DFT results

AgGaSeS [Cc], (110)-oriented surface, S termination above Ga and, on the other side, Ag termination above Se by r²SCAN => average surface energy of the two slab faces 0.42 J/m2, directionally averaged mean tensile surface stress f -0.1 N/m
monoclinic HfO₂ [P2₁/c], Ta_Hf defect by HSE => E_ZPL (hole capture, initial charge 0) 4.46 eV, reorganization energy for hole capture by the q = 0 defect 0.91 eV, mean phonon energy of the q → q + 1 hole-capture transition with q = 0 80 meV, S (Huang–Rhys, lower bound) for h⁺ capture at q = 0 11.4, classical barrier ΔE_b for non-radiative hole capture in the 0 charge state 3.45 eV, E_em (radiative h⁺ capture, initial charge 0) 3.55 eV
inverse spinel Zn₂SnO₄ [Imma], Oᵢ defect by HSE => (+/0) level relative to the valence band maximum 0.89 eV, (+/0) level's depth below the conduction band minimum 1.92 eV
PtSe₄ [P2₁/c] by r2SCAN+rVV10 => exfoliation energy (E_exf) 24.2 meV Å⁻², per-atom exfoliation energy 83 meV atom⁻¹, single-layer electronic density of states at the Fermi energy 0.27 per eV per atom, band overlap energy of an isolated layer 0.08 eV, single-layer work function Φ 5.05 eV
BaZnO₂ [P3₁21], (011̄2)-oriented surface, O termination above O and Zn, from the bulk band edges by r²SCAN => E_vac − E_VBM 5.1 eV
BaMo₃O₁₀ [P2₁/c], Moᵢ defect by r2SCAN with HSE06 band edges => (6+/5+) level relative to the valence band maximum 1.51 eV, (6+/5+) level's depth below the conduction band minimum 2.25 eV, (3+/2+) level relative to the valence band maximum 2.71 eV, (3+/2+) level's depth below the conduction band minimum 1.05 eV
cerussite (PbCO₃), N_O defect, direct coordinates 0.1 0.25 0.59, Wyckoff symbol 4c by r2SCAN with HSE06 band edges => (+/0) level relative to the valence band maximum 0.70 eV, (+/0) level's depth below the conduction band minimum 3.92 eV, (0/−) level relative to the valence band maximum 1.80 eV, (0/−) level's depth below the conduction band minimum 2.83 eV
Cu₂MgSiSe₄ [Pmn2₁], Si_Mg defect by HSE => no-phonon line energy for electron trapping by the defect in charge state +1 1.48 eV, lattice relaxation energy for electron capture by the +1 charge state 0.44 eV, mean phonon energy of the q → q − 1 electron-capture transition with q = +1 27 meV, lower-bound Huang-Rhys factor for capture of an electron by the defect with charge +1 16.1, classical activation energy for non-radiative electron capture by a centre of charge +1 0.61 eV, luminescence band maximum for radiative capture of an electron by the defect with charge +1 1.04 eV
face-centered cubic Rh, (110)-oriented surface, a half-occupied layer of Rh termination above Rh by r²SCAN => outward relaxation of surface Rh atoms relative to the slab center -0.17 Å
LiSbF₄ [P2₁3], (100)-oriented surface, F termination above F, Sb and Li, from the bulk band edges by HSE => EA 1.4 eV
BiScO₄ [Cmmm], Zr_Sc defect by HSE (remark: further charges may be stable) => (+/0) level relative to the valence band maximum 1.74 eV, (+/0) level's depth below the conduction band minimum 0.01 eV
Ca₂O(SO₄) [C2/m], (001)-oriented surface, O termination above OS, from the bulk band edges by HSE => EA 2.1 eV
GaPSeS₃ [P1], S_Se defect by r2SCAN with HSE06 band edges => (+/0) level relative to the valence band maximum 0.04 eV, (+/0) level's depth below the conduction band minimum 3.09 eV
α-Al2O3 [R-3c], C on O's site next to Zr on Al's site by PBE0 (remark: C_O–Zr_Al(+7) has rearranged away from the named sites; C_O–Zr_Al(+7) may not be converged; the host may rearrange around C_O–Zr_Al(+7); C_O(+6) may not be converged) => complex binding energy ((C_O-Zr_Al)[7+] from C_O[6+] + Zr_Al[+], positive = bound) -2.66 eV
Ni₃VTe₂Se₂ [Cmm2], (001)-oriented surface, a half-occupied layer of Ni termination above 2 Se by r²SCAN => workfunction 4.5 eV
Sr-åkermanite (Sr₂MgSi₂O₇), (001)-oriented surface, 2 Sr termination above 2 O, from the bulk band edges by HSE => E_vac − E_VBM 4.2 eV